Calculated properties

When oxygen substituting for fluorine (next to 2 Li and 2 Mn) in Li2MnF5 [P-1] (1 in 20) is calculated with DFT-HSE06, the theoretical widest band gap in the vicinity of the Fermi level is 3.558 eV, the theoretical E_LUMO − E_HOMO is 3.558 eV, the net spin magnetization integrated over the cell is 1 Bohr magnetons and the largest on-site spin moment is 3.464 Bohr magnetons.
When neutral oxygen at an interstitial site in SnGe9 [Imm2] (30-atom cell) is calculated with EV93, the DOS within ~0.4 eV of EF is 0.018 states/eV per atom.